Simulation summary

crystal; space group; functional; result
In7AlAs8; C2; the study of doping limits (r²SCAN+rVV10, against HSE06's band edges); "p-type dopability limit above the valence band edge -0.43 eV; n-type doping limit below the CBM -0.99 eV"
HfS2 (hafnium disulfide); R-3m; the study of doping limits (r²SCAN+rVV10, against HSE06's band edges); "p-type dopability limit above the valence band edge 0.70 eV; n-type doping limit below the CBM -1.23 eV"
La3Si6N11; P4bm; the study of doping limits (r²SCAN, against HSE06's band edges); "p-type dopability limit above the valence band edge 1.01 eV; n-type doping limit below the CBM 0.63 eV"
scheelite thulium vanadate; -; the study of doping limits (r²SCAN, against HSE06's band edges); "p-type dopability limit above the valence band edge 1.24 eV; n-type doping limit below the CBM -0.22 eV"
SrHgS2; Pnma; the study of doping limits (r²SCAN, against HSE06's band edges); "p-type dopability limit above the valence band edge 0.35 eV; n-type doping limit below the CBM 0.77 eV; min(n-type doping limit below CBM, p-type doping limit above VBM) 0.35 eV"
Sr2SnO3; P2_1/c; the study of doping limits (r²SCAN, against HSE06's band edges); "p-type dopability limit above the valence band edge -0.01 eV; n-type doping limit below the CBM 1.30 eV; min(n-type doping limit below CBM, p-type doping limit above VBM) -0.01 eV"
Ca5Cu4AuN5; P4_2/m; the study of doping limits (r²SCAN, against HSE06's band edges); "p-type dopability limit above the valence band edge -0.12 eV; n-type doping limit below the CBM -0.08 eV"
Li2ZnSnSe2S2; Pc; the study of doping limits (r²SCAN, against HSE06's band edges); "p-type dopability limit above the valence band edge 0.81 eV; n-type doping limit below the CBM 0.94 eV; min(n-type doping limit below CBM, p-type doping limit above VBM) 0.81 eV"
Cu3Sc2GaO6; P6_322; the study of doping limits (r²SCAN, against HSE06's band edges); "p-type dopability limit above the valence band edge -0.54 eV; n-type doping limit below the CBM 2.14 eV"
Ba15Sc16Ir4O45; P1; the study of doping limits (r²SCAN, against HSE06's band edges); "p-type dopability limit above the valence band edge -0.43 eV; n-type doping limit below the CBM 2.09 eV"
K2TaNbO6; Amm2; the study of doping limits (r²SCAN, against HSE06's band edges); "p-type dopability limit above the valence band edge 1.09 eV; n-type doping limit below the CBM -0.97 eV"
LuIn3O6; R32; the study of doping limits (r²SCAN, against HSE06's band edges); p-type dopability limit above the valence band edge 0.96 eV
Ca2Cu3TaO6; C2/m; the study of doping limits (r²SCAN, against HSE06's band edges); "p-type dopability limit above the valence band edge -0.23 eV; n-type doping limit below the CBM 1.38 eV"
Rb3Y3Se4S2; Cmcm; the study of doping limits (r²SCAN, against HSE06's band edges); "p-type dopability limit above the valence band edge -0.22 eV; n-type doping limit below the CBM -0.75 eV"
chalcopyrite lithium indium diselenide; I-42d; the study of doping limits (r²SCAN, against HSE06's band edges); "p-type dopability limit above the valence band edge 0.54 eV; n-type doping limit below the CBM -0.16 eV; min(n-type doping limit below CBM, p-type doping limit above VBM) -0.16 eV"
K3Er2IrS6; C2/m; the study of doping limits (r²SCAN, against HSE06's band edges); "p-type dopability limit above the valence band edge -0.63 eV; n-type doping limit below the CBM 1.13 eV"